- CaC₆ in R3̄m, Zr replacing Ca, 1 in 8: DFT-PBEsol (remark: doubtful) substitutional energy 1.2 eV
- Au4Ag in I4/mmm, In substituting for Ag, 1 in 5: DFT-r2SCAN (remark: doubtful) substitutional energy -0.4 eV
- MnAlTe₄ in P2/m, ultrathin sheet, 2 layers: mBEEF spin polarisation of the electronic states near the Fermi level 4.37 %, maximum local spin moment 3.524 μB
- Ba₆Ru₂N₆O in R3̄: SevenNet-0 (machine-learned potential) elastic modulus C44 6.22 GPa, largest normal-mode wavenumber at the simulation cell's Brillouin-zone center 665.3 cm⁻¹, Poisson's ratio (Voigt–Reuss–Hill average) 0.349, longitudinal wave velocity of the polycrystalline aggregate 2.982 km s⁻¹, polycrystalline transverse sound velocity 1.435 km s⁻¹, Debye temperature from elastic constants 170.5 K
- Fe₃WB₄ in Pc: DFT-PBEsol electronic density of states near the Fermi level (within about 0.4 eV) 0.640 states/eV per atom, spin polarisation of the electronic states near the Fermi level -29.66 %, maximum local spin moment 1.564 μB, mixing energy relative to WB and FeB in the I41/amd structure 83.07 meV atom⁻¹
- Al₈PAs₆Sb in Pmm2, Se replacing Sb, 1 in 4: DFT-r2SCAN lattice parameter a 8.059 Å, cell length b 8.065 Å, lattice parameter c 5.686 Å, ⟨d⟩ from the doped site to its 4 NNs 2.551 Å, per-atom volume change ΔV/V_0 -0.956 %
- rock-salt MgSe: DFT-PBEsol V/N 20 Å³/atom
- Au2GaTe3 in Cc: r2SCAN+SOC calculated band gap E_g 0.0 eV
- Cs₂Se, slab cut parallel to the (010) plane, about 10 Å thick, with Tl for the outermost Cs: DFT-HSE06 calculated minimum direct energy gap 2.735 eV
- Mn3B2O6 in Pnnm, As substituting for O (site 2 of 2), 1 in 24: r2SCAN+rVV10 (remark: not the ground state; doubtful: it includes the strain energy of another functional's geometry) substitutional energy 6.2 eV
- NiO in R-3m, Si substituting for Ni, 1 in 14: DFT-r2SCAN (remark: doubtful) net magnetic moment of the simulation cell (spin only) 0.158 μB, maximum local spin moment 1.590 μB
- Ti6CoNi5 in C2/m: MACE-MPA-0 (machine-learned potential) (remark: doubtful: the cell and its end members may not have kept one structure) mixing energy relative to TiCo and TiNi in the Immm structure 5.626 meV atom⁻¹
- SnF3 in Fm-3m, Al substituting for Sn (site 2 of 2), 1 in 8: mBEEF (remark: doubtful) net magnetic moment of the simulation cell (spin only) 0.111 μB, maximum local spin moment 0.053 μB
- Hf4TiS4Se6 in P3m1, neutral Hf vacancy (site 4 of 4), 45-atom cell, from the pure elements: r2SCAN+D3(BJ) defect formation energy 8.3 eV
- MgYSc in P4/nmm, (100) surface, 8.4 Å film: DFT-r2SCAN calculated band gap E_g 0.0 eV
- NbPd₄ in I4/m, neutral Pd monovacancy, 40-atom cell, Nb-rich: vdW-DF2 (remark: doubtful: it includes the strain energy of another functional's geometry) defect formation energy 0.1 eV
- Cu₃Si₂ (101̄1) surface in R3̄m, 6.9 Å film: HISS (remark: doubtful: it includes the strain energy of another functional's geometry) surface formation energy 1.2 J/m2
- L12 TiPt3 in Pm-3m, Pb substituting for Ti, 1 in 8: DFT-r2SCAN substitutional energy 3.2 eV
- MgTi₂Pd₄Zn in R3̄m, neutral Mg monovacancy, 32-atom cell, from the pure elements: DFT (LDA) (remark: doubtful: it includes the strain energy of another functional's geometry) defect formation energy 2.8 eV
- AgHS in Aem2, sheet, 1 layer: r2SCAN+rVV10 VBM depth below vacuum 5.5 eV
- K₄AuCuAs₂ in C2/m, Sr replacing K, 1 in 16: DFT-HSE06 calculated largest spacing between adjacent energy levels near the Fermi level 1.492 eV, calculated HOMO-LUMO gap 0.000 eV
- In2TeSe in Cm, sheet, 2 layers: HSE06+D3 ⟨d_NN⟩ 2.718 Å, vertical distance between the top and bottom atoms 8.980 Å, average interlayer distance d 5.509 Å
- Cr2Hf2C3 in C2/m, (001) surface, 14.5 Å film: PET-OMat-S (machine-learned potential) surface formation energy 2.1 J/m2
- NbSe2Cl2 in P-1, sheet, 2 layers: rev-vdW-DF2 VBM depth below vacuum 5.4 eV
- NaYSSe (112̄0) surface in R3m, 8.0 Å film: HISS EA 2.3 eV
- TaRh₂Ni (100) surface in I4/mmm, 3.9 Å film: AM05 vacuum work function 4.4 eV
- Ti₂TaMo₆ in C2/m: vdW-DF2 electronic density of states near the Fermi level (within about 0.2 eV) 0.871 states/eV per atom
- Ba₄Sr₂O₅N in C2/c, far pair: DFT-HSE06 (remark: doubtful) calculated largest spacing between adjacent energy levels near the Fermi level 2.376 eV
- HPbOI in C2/m, sheet, 2 layers: HISS EA 3.3 eV
- LaTiO3 in P-1, neutral La vacancy, 30-atom cell, from the pure elements: DFT-PBEsol defect formation energy 4.3 eV
- double perovskite Ca₂ScOsO₆ (010) surface, 11.2 Å film: DFT-HSE06 (remark: not the ground state) surface formation energy 1.5 J/m2
- Zn4Hg4SeSTe6 in Cm: BEEF-vdW mixing energy relative to Zn₂Hg₂STe₃ and Zn₂Hg₂SeTe₃ in the R3m structure -0.192 meV atom⁻¹